First-principles data

MgZn3S4 [I-42m], H interstitial defect (H(i)) / DD-RSH-CAM / charge-state transition level (+/-) referenced to the VBM: 2.77 eV / charge-state transition level (+/-) under the CBM: 1.64 eV
Ag2Ti4O9 [C2/m], Cl-on-O substitution (Cl(O)), crystallographic site 4i, (x, y, z) = (0.48, 0, 0.14) / HSE06 / charge-state transition level (+/0) referenced to the VBM: 2.28 eV / charge-state transition level (+/0) under the CBM: 0.89 eV